{"compound": "triclinic C9H10NO9Sm", "space_group": "P-1, No. 2", "method": "r2SCAN+rVV10 shifted to the HSE06 gap", "real part of the refractive index at 589 nm with the electric field 19° off the a axis": 1.59, "n(589 nm) at 31° from c": 1.75, "index of refraction at 12° to the b-axis for a wavelength of 589 nm": 1.87}
{"compound": "monoclinic Ba8PtAu2Zn", "space_group": "P2/m, No. 10", "method": "r2SCAN", "first-neighbor distance r(Ba–Pt) [Å]": 3.13, "first-neighbor distance r(Ba–Au) [Å]": 3.28, "first-neighbor distance r(Ba–Zn) [Å]": 3.36}
{"compound": "trigonal InGaVF6", "space_group": "P312, No. 149", "method": "r2SCAN+U", "highest spin moment in any atom-centred sphere [μ_B]": 2.29}
{"compound": "Ta3Mn", "space_group": "Immm", "method": "r2SCAN", "first-neighbor distance r(Ta–Mn) [Å]": 2.66}
{"compound": "orthorhombic AgZnIn2", "space_group": "Amm2, No. 38", "method": "r2SCAN", "⟨V_Bader⟩(Ag) [Å³]": 20.9, "⟨V_Bader⟩(Zn) [Å³]": 17.2, "⟨V_Bader⟩(In) [Å³]": 22.6}
{"compound": "NaAgAs2O6", "space_group": "C2/c", "method": "HSE06", "calculated energy gap [eV]": 2.98}
{"compound": "rhombohedral Am6VO12", "space_group": "R-3, No. 148", "method": "r2SCAN", "plasma energy ħω_p [eV]": 0.69, "root mean square (RMS) electron velocity on the Fermi surface [×10⁵ m/s]": 0.72, "ρ_0 × λ [×10⁻¹⁶ Ω m²]": 81.3, "minimum unscreened plasma frequency [eV]": 0.67, "largest intraband plasma frequency [eV]": 0.72, "ρλ along the most favorable axis [×10⁻¹⁶ Ω m²]": 79.1}
{"compound": "monoclinic BiAlO3", "space_group": "C2/c, No. 15", "method": "r2SCAN shifted to the HSE06 gap", "direct absorption onset at α = 1 μm⁻¹ [eV]": 3.51, "calculated blueshift of the absorption onset from the bandgap [eV]": 0.08, "direct absorption onset at α = 10 μm⁻¹ [eV]": 4.51, "α_direct at λ = 589 nm [per μm]": 0.00, "theoretical maximum power conversion efficiency of a 0.5 μm thick solar cell from direct absorption [%]": 1.1}
{"compound": "monoclinic BiGa2AlO6", "space_group": "C2/c, No. 15", "method": "r2SCAN shifted to the HSE06 gap+SOC", "index of refraction for 589 nm light polarized perpendicular to the bc-plane": 1.97, "refractive index at 589 nm for light polarized along b": 2.00, "c-axis refractive index at 589 nm": 2.07}
{"compound": "tetragonal Ca2Sc4As3O2", "space_group": "I4/mmm, No. 139", "method": "r2SCAN", "B_0 [GPa]": 91}
{"compound": "orthorhombic MnCr2TeO8", "space_group": "Cmmm, No. 65", "method": "r2SCAN+U", "energy above hull (E_hull) [meV/atom]": 36, "density ρ [g/cm^3]": 5.65, "formation enthalpy with spin-orbit coupling [eV/atom]": -1.846}
{"compound": "rhombohedral La3Pd4", "space_group": "R-3, No. 148", "method": "r2SCAN", "avg. Bader charge (La) [e]": 1.46, "avg. Bader charge (Pd) [e]": -1.09}
{"compound": "La8IrSe4S3", "space_group": "R-3m", "method": "r2SCAN+rVV10", "bare Drude plasma energy [eV]": 1.85, "lowest bare plasma energy over all polarisations [eV]": 1.79, "energy of the lowest plasmon mode [eV]": 11.48, "opaque-surface solar absorptance α_sol [%]": 56, "light transmittance τ_v of a 10 nm layer [%]": 70, "width of the photon-energy range with hyperbolic dispersion [eV]": 0.00}
{"compound": "orthorhombic zinc tantalate (ZnTa2O6)", "space_group": "Imm2, No. 44", "method": "r2SCAN", "conduction-band effective mass [m₀]": 0.85}
{"compound": "monoclinic In(SeH)Se", "space_group": "Pc, No. 7", "method": "r2SCAN+rVV10", "in-plane electron effective mass [m₀]": 0.18, "density of states effective mass for electrons [m₀]": 0.18, "300 K effective density of conduction-band states N_C [per cm³]": 2e+18, "ΔE to next CB [eV]": 1.26, "effective mass of a hole (m*_h) [m₀]": 0.99, "effective hole mass in the layer plane [m₀]": 0.70}
{"compound": "tetragonal Ca5Al2Sb", "space_group": "I4/mcm, No. 140", "method": "r2SCAN", "formation enthalpy [eV/atom]": -0.51}